Computed values

Within r2SCAN, LaIrO3 (space group Pnma) is found to have a volume per atom of 12.7 Å³ per atom.
Within r2SCAN+rVV10, Ba₂SrSeO₆ (space group Fm3̄m) is found to have a volume per atom of 14.5 Å³ per atom.
Ni₂PbSi (space group Pbcm) was studied in r2SCAN, where its volume per atom equals 15.3 Å³ per atom.
BaNb₂O₃(AsO₄)₂ (space group R3̄m) was studied in r2SCAN, where its volume per atom equals 15.6 Å³ per atom.
Within HSE06, monoclinic lithium zirconium oxide is found to have a volume per atom of 10.1 Å³ per atom.
Within r2SCAN, Rb2LiAlF6 (space group Fm-3m) is found to have a volume per atom of 13.2 Å³ per atom.
FeBe3 (space group Pm-3m) was studied in OFR2, where its volume per atom equals 8.4 Å³ per atom.
Pd₅Se₄ (space group P2₁/c) was studied in r2SCAN, where its volume per atom equals 18.8 Å³ per atom.